First-principles data

At the optB88-vdW//r²SCAN+rVV10 level, the reaction [C4H9S]* + Ru(EtCp)2 → EtCp* + [C4H9S]Ru(EtCp) (Ru(EtCp)2 = bis(ethylcyclopentadienyl)ruthenium) at a full inhibitor layer of butanethiol (bound by BuSH + OH* → C4H9S* + H2O; 5.8 per nm²) on hexagonal-phase La2O3(0001) hydroxylated to 10.0 OH groups/nm² (1.20 nm² cell) (remark: not checked against measurements; crowded by its periodic images; from a constrained structure, not a true saddle; the slab has a lower form; the surface has many forms, and lower ones may exist) shows an activation energy from the adsorbed state of 10.73 eV. At the HSE06-D3(BJ)//r²SCAN+rVV10 level, the reaction Cl* + Hf(MeCp)2Me(OMe) → Me* + Hf(MeCp)2Cl(OMe) (Hf(MeCp)2Me(OMe) = methoxo(methyl)bis(methylcyclopentadienyl)hafnium) on Cl-terminated Si(100)-(2×1), one Cl per surface dimer atom (1.18 nm² cell) (remark: r2SCAN+rVV10 missed its lab check on barriers; a lower path may exist; the saddle covers only part of the step) shows an activation energy from the adsorbed state of 0.69 eV and a ΔE‡ relative to the separated reactants of 0.00 eV. According to RPBE//r²SCAN+rVV10, the reaction C11H19O2* + H2 → Hthd + H* at a full inhibitor layer of 2,2,6,6-tetramethyl-3,5-heptanedione (enol) (bound by Hthd → C11H19O2* + ½ H2; 1.3 per nm²) on bare W(110) (1.48 nm² cell) (remark: r2SCAN+rVV10 missed its lab check on layers' densities and losses) has an activation energy from the adsorbed state of 0.79 eV, a ΔE‡ relative to the separated reactants of 0.82 eV, a largest on-path barrier, referenced to a local minimum along the path of 1.80 eV, a reaction energy from the separated reactants to the adsorbed products of 0.36 eV, a ΔE, separated reactants → separated products of -0.36 eV and a product desorption energy of -0.72 eV. At the r²SCAN+rVV10 level, the reaction C3H7O* + H2O → iPrOH + OH* at a full inhibitor layer of isopropanol (bound by iPrOH + OH* → C3H7O* + H2O; 5.0 per nm²) on amorphous HfO2 with 6.7 OH per 100 Å² of surface (1.19 nm² cell) (remark: this method missed its lab check on layers' densities and losses; an unconfirmed saddle; one patch of a glass that a learned potential made; the top comes before the co-reactant splits) shows an activation energy from the adsorbed state of 0.78 eV and a ΔE‡ relative to the separated reactants of -0.04 eV. At the r²SCAN+rVV10 level, the reaction Ru(chd)(CO)2* + H2 → Ru(chd)(CO)(H2)* + CO on β-Si3N4(0001) with 6.0 OH and 6.0 NH per nm², carrying the product of Ru(chd)(CO)3 → Ru(chd)(CO)2* + CO (1.50 nm² cell) (remark: not checked against measurements; the reference surface relaxed to a lower form; the slab has a lower form) shows an activation energy from the adsorbed state of 1.53 eV, a ΔE‡ relative to the separated reactants of 1.45 eV, a largest on-path barrier, referenced to a local minimum along the path of 1.72 eV, a reaction energy from the separated reactants to the adsorbed products of 1.22 eV, a ΔE, separated reactants → separated products of 1.33 eV and a product desorption energy of 0.11 eV. According to rev-vdW-DF2//r²SCAN+rVV10, the reaction C4H9S* → C4H8 + SH* at a full inhibitor layer of butanethiol (bound by BuSH → C4H9S* + H*; 2.5 per nm²) on pristine TiC(100) (1.21 nm² cell) (remark: r2SCAN+rVV10 missed its lab check on layers' densities and losses) has a ΔE‡ of 1.36 eV. According to ωB97M-V//r²SCAN+rVV10, the reaction O-H* + Hf(OtBu)4 → O-Hf(OtBu)3* + tBuOH (Hf(OtBu)4 = tetrakis(tert-butoxo)hafnium) on 4H-SiC(0001) with 1 ML of OH (one atop each surface Si) (1.80 nm² cell) (remark: r2SCAN+rVV10 missed its lab check on barriers; on the hexagonally stacked one of this polytype's two terraces) has an activation energy from the adsorbed state of 0.47 eV and a ΔE‡ relative to the separated reactants of -0.50 eV. At the optB88-vdW//r²SCAN+rVV10 level, the reaction [C4H7O]* + MoF6 → F* + [C4H7O]MoF5* at a full inhibitor layer of butanal (bound by butanal → C4H7O* + ½ H2; 5.9 per nm²), less one molecule per cell, on bare Mo(110) surface (1.54 nm² cell) (remark: not checked against measurements; from a constrained structure, not a true saddle; the adsorbed precursor is ionized, so this holds only at about one per cell) shows an activation energy from the adsorbed state of 0.89 eV.